Si vacancy near the SiO2/Si0.5Ge0.5(001) interface (Si0.5Ge0.5 strained to Si), 0.9 Å into the Si0.5Ge0.5 from interface 1, at a site bonded to 1 Ge + 2 O + 1 Si by HSE06 (remark: one site in one model; the defect moves or rebonds away from this site; not converged with the cell's size; this method missed its lab check) => E_T,vert(0→-1) − E_V(Si0.5Ge0.5) 0.78 eV, lattice relaxation energy following the vertical 0 → -1 transition 0.16 eV, E_T,vert(-1→0) − E_V(Si0.5Ge0.5) 0.46 eV, lattice relaxation energy following the vertical -1 → 0 transition 0.15 eV, mass-weighted displacement ΔQ between charge states 0 and -1 3.1 amu^½ Å
saddle point for the gas-phase SiCl(NH2)3 + NH3 → Si(NH2)4 + HCl protonolysis reaction, singlet PES, step 1/2 by ωB97X-D3(BJ) => d(Si–Cl) for the bond broken by the reaction 2.66 angstrom, Si-Cl Mayer bond order (bond broken by the reaction) 0.46, d(H–N) for the bond broken by the reaction 1.03 angstrom, H-N Mayer bond order (bond broken by the reaction) 0.89, distance between the Si and N atoms that become bonded in the reaction 1.90 angstrom, Mayer bond order of the Si–N bond formed in the reaction 0.74
α-cristobalite SiO2 (101) slab, NH2 coverage 4.9 nm⁻², etch step (*O)2SiF2 + HF(g) + NH3(g) → (*O)SiF3 + *OH + NH3(g) (HF breaking the Si-O back bond, with NH3 as the proton's relay; once the site has reacted with 1 HF), 1.63 nm² surface cell by r²SCAN+rVV10 (remark: the saddle covers only part of the step; the surface is metastable, as it has a lower form; so low a frequency is only rough) => lower bound on the magnitude of the TS imaginary frequency 132 cm^-1
NiSi (nickel monosilicide) in Pnma, vacancy-assisted Be migration, Si-site species + V_Si pair, cell setting with b < a < c by optB86b-vdW on r²SCAN geometries (remark: the same calculation in r2SCAN missed its lab check) => Q at fixed vacancy concentration 1.07 eV
Si2N2O in Cmc21, Co on Si's site, charge 0, spin 5/2, about C1 symmetry, nucleus: N with 2 Si at 1.71 to 1.72 Å and 1 Co at 1.84 Å, 1.84 Å from the atom with the most spin by PBEsol on HSE06 geometries (remark: the sign means little, as η is near 1) => ¹⁴N NQCC 0.22 MHz
solid Al(C9H15N2)2(Me) (C9H15N2 has SMILES CC(C)(C)NCc1ccc[n-]1), crystalline molecular solid, P21/c symmetry, primitive-cell Z = 8 by r²SCAN+rVV10//rev-vdW-DF2 (remark: the same calculation in rev-vdW-DF2 missed its lab check on differences between like compounds) => ΔE_sub (static, no vibrations) 140.5 kJ/mol, ΔH_subl at 298 K (est., static energy less 2RT) 135.6 kJ/mol
bare monoclinic-phase ZrO2 (-111) substrate, surface Zr atom (bonded to 6 O, and to N of the adsorbate; 0.9 Å below the adsorbate-free surface's top heavy atom) beside intact adsorbed trisilylamine, adsorption density 0.75 nm⁻² by PBEsol ΔSCF on r²SCAN+rVV10 geometries (remark: its lab check passed, but had no case like this; its calibration, in a metal, may not carry over; at best metastable, as a reacted form is lower; less sure for a transition metal in a compound) => Zr 3d5/2 binding energy (referenced to the vacuum level of the adsorbate-free surface, calibrated to one measured line) 186.33 eV
indium zinc oxide (amorphous, 1 In per 3 Zn), O atom (bonded to 4 Zn; 2.82 Å from the defect) at an O vacancy holding one H (charge -1; as H on metal; the missing O was bonded to 1 In and 3 Zn; nearest metals Zn at 1.9 Å, Zn at 2.0 Å, Zn at 2.1 Å, In at 2.2 Å and Zn at 3.1 Å) by r2SCAN (remark: such values missed their lab check; a learned potential made the glass; it may ionize in a larger cell; metals trap two of the electrons, and in HSE06 such forms are almost never as stable as charge +1) => ¹⁷O quadrupolar coupling constant C_Q 2.09 MHz, quadrupole asymmetry parameter η 0.61
MoS2, recoiling Mo atom, 2H polytype, bonded to 6 S, 150-atom cell at 0 K, at r2SCAN+rVV10's lattice, kicked along [1 -0.71 -0.29 -0.73], 24° from pointing at a bonded neighbour, on a line that passes 1.0 Å from the S atom 2.2 Å ahead, one trajectory after a recoil of 20.6 eV by HSE06 on r²SCAN geometries (remark: not checked against measurements; run without spin, though a magnetic state lies lower) => stored energy E_stored of the displacement damage after structural relaxation 9.37 eV
Al(CH3)3 on Al/Co-terminated CoAl(110) with 3.3 preadsorbed PF3 per nm², surface cell area 0.91 nm² by RPBE//rev-vdW-DF2 (remark: the same calculation in rev-vdW-DF2 missed its lab check on clean surfaces; it may split as it lands; an adsorbed state may be short-lived) => shift in adsorption energy vs. the clean surface (positive if weaker) 1.11 eV
bare (0001)-oriented Ru, band of the bend of CH bonded to two C and Ru (mixed with the C-C stretch of CH bonded to two C and Ru; the highest in wavenumber of 7 such; one mode per cell) at the reacting site after the step C5H5* → C5H4* + H* (earlier: Cp is adsorbed alone), cell area 1.0 nm² by r²SCAN+rVV10 (remark: such values missed their lab check in r2SCAN+rVV10; the product may have lower forms) => harm. freq. 1327 cm^-1, harmonic wavenumber with deuterium substituted for hydrogen 1203 cm^-1
rutile SnO2 in P42/mnm, Cu on Sn's site, net spin 3 μB at charge 0 and 2 μB at charge -1 by r2SCAN (remark: the spin is unsure) => mass-weighted displacement ΔQ between charge states 0 and -1 0.69 amu^½ Å, maximum atomic displacement between charge states 0 and -1 0.02 angstrom
zinc-blende CdTe in F-43m, Ru on Cd's site, net spin 1 μB at charge +1 and 2 μB at charge 0, in a metastable form at charge 0 by HSE06 (remark: such barriers missed their lab check, and real ones can be far lower) => Marcus barrier for electron capture in charge state +1 0.38 eV, Marcus barrier for hole capture in charge state 0 0.07 eV
indium zinc oxide (amorphous, 1 In per 2 Zn), Zn atom (bonded to 4 O; 2.75 Å from the defect) at an O vacancy holding two H (charge 0; as two H on metals; the missing O was bonded to 1 In and 3 Zn; nearest metals Zn at 1.8 Å, In at 1.8 Å, Zn at 2.2 Å, Zn at 2.7 Å and In at 3.2 Å) by r2SCAN (remark: not checked against measurements; a learned potential made the glass; with the core hole its sign may differ) => initial-state contribution to the Zn 1s binding energy shift from the average over Zn atoms in the defect-free film 0.14 eV, initial-state Zn 1s core-level shift (CLS) from the same atom's binding energy in the pristine structure 0.12 eV
a-SiO2 (1 OH : 6 Si) with a single Rh interstitial, total charge +2, E_F halfway between the band edges, sample mean over cells with the metal at each cell's lowest-energy site by r2SCAN (remark: not checked against measurements; the glass is a bond-switching model) => incorporation energy with respect to bulk Rh 5.33 eV, solution energy relative to an isolated Rh atom -0.08 eV
ZrCp(NMe2)3 adsorbed on bare θ-TaN(0001), ending in Ta, undissociated, 1.12 molecules/nm² by rev-vdW-DF2 (remark: partly dissociated, with a bond stretched by over 18%; the surface is metastable, as it has a lower form; at best metastable, as a reacted form is lower in r2SCAN+rVV10) => shortest bond from adsorbate C to surface Ta 2.10 angstrom
ordered Hf0.5Zr0.5O2 in Pc, substitutional Al impurity at the Zr site adjacent to a substitutional Ta impurity at the Hf site (AlZr–TaHf), polar orthorhombic phase, Hf and Zr in alternate (001) planes, charge -1, spin 1/2, about C1 symmetry, nucleus: Ta with 7 O at 2.01 to 2.29 Å, part of the defect and with the most spin by HSE06 (remark: transition-metal guests' couplings missed their lab check; much of the isotropic part may be the PAW potential's error; the PAW potential made test molecules' isotropic parts too large; the orbital term is left out, and may be large; the isotropic part lacks core polarization; in a test radical the isotropic part was over 25% off the all-electron value) => tantalum-181 hyperfine A-tensor principal value closest to zero -355 MHz, ¹⁸¹Ta hyperfine matrix eigenvalue with the middle absolute value -436 MHz, tantalum-181 principal hyperfine parameter of greatest magnitude -621 MHz
a-In–Ga–Zn–O with cation ratio In:Ga:Zn = 2:1:3, Zn atom (bonded to 4 O; 2.69 Å from the defect) at an O vacancy holding one H (charge -1; as H on metal; the missing O was bonded to 1 In, 1 Ga and 1 Zn; nearest metals Zn at 1.7 Å, Ga at 1.7 Å, In at 2.3 Å, In at 2.8 Å and Zn at 3.2 Å) by r2SCAN (remark: not checked against measurements; a learned potential made the glass; it may ionize in a larger cell; metals trap two of the electrons, and in HSE06 such forms are almost never as stable as charge +1; without the cell's charged background, about 0.2 eV higher per unit of positive charge; with the core hole its sign may differ) => initial-state contribution to the Zn 1s binding energy shift from the average over Zn atoms in the defect-free film -0.17 eV, initial-state Zn 1s core-level shift (CLS) from the same atom's binding energy in the pristine structure -0.26 eV
ordered In0.25Al0.75As in P-43m, substitutional Ge impurity at the Al site (GeAl), ordered phase of the alloy by DD-RSH-CAM (remark: this method missed its lab check on levels) => zero-phonon line for hole capture in charge state 0 1.78 eV, d_FC (hole capture, initial charge state 0) 0.22 eV, average vibrational quantum for hole capture by a center of charge 0 28 meV, lower limit on the Huang–Rhys factor for hole capture by a center of charge 0 7.8, crossing-point barrier for nonradiative multiphonon hole capture by the center in charge state 0 2.83 eV, PL band maximum ħω_max for radiative capture of a VBM hole in charge state 0 1.56 eV
tin-doped cubic BN (space group F-43m), 3.12% B-site substitution, 2.7×10²¹ cm⁻³, periodic dopants in the neutral charge state, lattice vectors of the r2SCAN-relaxed undoped host, spin-orbit effects omitted by TASK on r²SCAN geometries (remark: not checked against measurements) => Fermi velocity relative to that of the undoped band, corrected for supercell zone folding 0.90, Fermi-surface spectral weight of the unfolded band 87 %, Sn contribution to the band at the Fermi level 10 %, percentage contribution of the replaced atom to the undoped band at the Fermi level 1.9 %
wurtzite aluminum nitride, substitutional Re impurity at the Al site (ReAl), charge -1, spin 5/2, about C3v symmetry, nucleus: Re with 4 N at 2.09 to 2.15 Å, part of the defect and with the most spin by r²SCAN on HSE06 geometries => net unpaired spin inside the atomic Voronoi polyhedron 3.359 electrons
loss of one H atom from adsorbed IrH(PF3)4 to the Ir(111) surface, leaving Ir(PF3)4* and H*, at a nitrogen precoverage of 3.7 atoms per nm², surface cell area 1.61 nm² by harmonic transition-state theory on r²SCAN+rVV10//rev-vdW-DF2 (remark: the same calculation in rev-vdW-DF2 missed its lab check on clean surfaces' barriers; the barrier may be too low, as DFT didn't follow the whole path; any barrier to entering the layer is left out) => log10(reaction probability per collision from the gas) at 300 °C, site blocking by the layer ignored -0.2
Mo(CH2CHCH2)3(CH2CHCH)* dissociation into Mo(CH2CHCH2)3* and CH2CHCH* on O-precovered Mo(110) (9.1 O/nm²), surface cell area 1.75 nm² by harmonic transition-state theory on r²SCAN+rVV10//rev-vdW-DF2 (remark: the same calculation in rev-vdW-DF2 missed its lab check on clean surfaces' barriers) => log10 k_f(200 °C) in s⁻¹ 9.2, log10 k_f(300 °C) in s⁻¹ 10.0, log10 k_f(400 °C) in s⁻¹ 10.6, log10 of the backward rate constant in site⁻¹ s⁻¹ at 300 °C and unit coverages 0.8
Al(C2H5)2Cl adsorbed on an aluminum-terminated γ-TiAl(110) slab by detailed balance with unit sticking on rev-vdW-DF2 (remark: this method missed its lab check on binding energies; some starts fell apart, so it may be short-lived) => log10 of the rate constant for desorption in s⁻¹ at 200 °C 2.7
amorphous In-Zn oxide (In:Zn = 5:1), In atom (with a share of the trapped electrons; neighbours O at 2.13, 2.22, 2.25 and 2.27 Å; nearest metal In at 3.02 Å; 1.81 Å from the defect) at an O vacancy (charge 0; the missing O was bonded to 3 In; nearest metals In at 1.8 Å, In at 1.9 Å, In at 2.2 Å, Zn at 3.4 Å and Zn at 3.5 Å) by r2SCAN (remark: not checked against measurements; a learned potential made the glass; it may ionize in a larger cell; includes a lasting rearrangement of the glass; with the core hole its sign may differ) => initial-state contribution to the In 1s binding energy shift from the average over In atoms in the defect-free film 0.48 eV, initial-state In 1s core-level shift (CLS) from the same atom's binding energy in the pristine structure 0.34 eV
reactant complex of the gas-phase ligand exchange Sb(N(CH3)2)3 + SiH2Cl2 → Sb(N(CH3)2)2Cl + SiH2ClN(CH3)2, calculated as a singlet by ωB97M-V//ωB97X-D3(BJ) (remark: not checked against measurements) => enthalpy at 298 K with respect to the infinitely separated reactants -34.9 kJ/mol
4H-silicon carbide in P63mc, substitutional B impurity at the C site adjacent to a substitutional Ga impurity at the Si site (BC–GaSi), 4H polytype, charge 0, on the C site with 4 Si at 1.89 Å and the Si site with 4 C at 1.89 to 1.90 Å, atom: B with 3 Si at 1.92 Å and 1 Ga at 2.30 Å, part of the defect by r2SCAN => ground-state partial charge on boron from Bader analysis -1.99 e
indium gallium oxide (amorphous, 3 In per 1 Ga), O atom (bonded to 3 In and 1 Ga at 1.91 to 2.52 Å), undefected host, quenched structure no. 8 by r²SCAN with semicore states (remark: such values missed their lab check; a learned potential made the glass) => ¹⁷O quadrupolar coupling constant C_Q -1.93 MHz
one adsorbed Mo atom on a (111)-oriented Pt substrate compressed by 3% along both in-plane directions by r²SCAN+rVV10 (remark: functionals disagree on its spin) => shortest distance to an Pt atom at the transition state of the lowest-barrier hop 2.43 angstrom, saddle-point height over the outermost atom of the clean surface, lowest-energy hopping path 1.91 angstrom, net Bader charge at the saddle point of the lowest-energy hopping path 0.96 e, abs(μ_spin) on the adatom (Hirshfeld, easiest-hop saddle) 2.49 μB
aqueous Si(CH3)2(NH2)-NHSiH3 + H3PO4 + H3O⁺ reaction (Si–N cleavage, SiCN cluster model), 3 additional explicit water molecules, 1 M preassociated etchant, associative pathway by r²SCAN-D4/SMD//B3LYP-D4 (remark: this method missed its lab check; the change with temperature is unreliable; the vibrations don't confirm a saddle; ωB97M-V's Si-N barriers are far below those from measured etch rates) => log10 of the pseudo-first-order Eyring rate constant per bond in s⁻¹ at 80 °C and 1 mol/L preassociated etchant 9.1, log10 of the pseudo-first-order Eyring rate constant per bond in s⁻¹ at 160 °C and 1 mol/L preassociated etchant 9.9
bare β-Si3N4(10-10), surface Si atom (bonded to 3 N; 0.1 Å below the adsorbate-free surface's top heavy atom) beside intact adsorbed O3, coverage 0.76 per nm² by r²SCAN ΔSCF on r²SCAN+rVV10 geometries (remark: its lab check passed, but had no case like this; a bond of the surface opens) => Si 2p3/2 binding energy (referenced to the vacuum level of the adsorbate-free surface, calibrated to one measured line) 108.52 eV, ΔBE(Si 2p3/2) vs. the substrate peak 1.14 eV, initial-state part of BE(Si 2p3/2) − BE(substrate Si 2p3/2) 1.14 eV, final-state (screening) contribution to the Si 2p3/2 binding energy shift from the substrate line 0.00 eV
zinc-blende ZnS in F-43m, Na on Zn's site next to a vacancy of Zn, charge -1, atom: Zn with 4 S at 2.30 to 2.41 Å and 1 Na at 2.97 Å, 3.0 Å from the defect by HSE06 ΔSCF on r²SCAN geometries (remark: such values missed their lab check, which had only other elements) => Zn 2p binding energy shift with respect to the pristine bulk -0.70 eV